compound & symmetry & theory & remark & result \\
\hline
YGe$_{2}$TaO$_{8}$ & I$\bar{4}$ & LDA & doubtful: it includes the strain energy of another functional's geometry & formation enthalpy -2.8 eV atom⁻¹ \\
K2CdZnF6 & Fm-3m & HLE17 & doubtful & orientationally averaged effective hole mass (harmonic average) 1.273 mₑ \\
Al2GaInP4 & No. 25 & PBEsol & - & lowest zone-center optical phonon frequency (negative if imaginary) 72.51 cm-1; average κ$_{L}$ at 300 K 28.48 W/m·K; mean κ$_{lat}$ of the monoisotopic crystal at T = 300 K 28.71 W/m·K \\
BaTa2As2O11 & R-3m & LDA & - & formation enthalpy -2.6 eV atom⁻¹ \\
Ni$_{3}$IrCo$_{4}$ & C222 & r2SCAN & - & net spin moment 1.3 μB per atom \\
Cd2Fe3Si & R-3m & SevenNet-0 (machine-learned potential) & - & stiffness matrix element C44 38.88 GPa; Voigt-Reuss-Hill Poisson ratio ν$_{VRH}$ 0.360; polycrystalline longitudinal elastic wave velocity v$_{l}$ 4.413 km s⁻¹; polycrystalline shear wave velocity 2.063 km s⁻¹; θ$_{D}$ from elastic constants 283.4 K \\
IrNi$_{2}$InB & P4/mmm & OFR2 & - & formation enthalpy -0.2 eV atom⁻¹ \\
V$_{8}$Pd & I4/mmm & WC & - & calculated energy band gap 0.0 eV \\